Computed values

Calculations on Cu on Al's site in rhombohedral LaAlO3 (space group R-3c) with HSE06 (remark: this charge state isn't settled) yield a nearest-neighbour Cu–O distance, charge state +2 of 1.86 Å, a magnitude of the Cu displacement from its lattice site for defect charge +2 of 0.00 Å, a nearest-neighbour Cu–O distance, charge state +1 of 1.85 Å, a magnitude of the Cu displacement from its lattice site for defect charge +1 of 0.00 Å, a nearest-neighbour Cu–O distance, charge state 0 of 1.95 Å and a magnitude of the Cu displacement from its lattice site for defect charge 0 of 0.00 Å.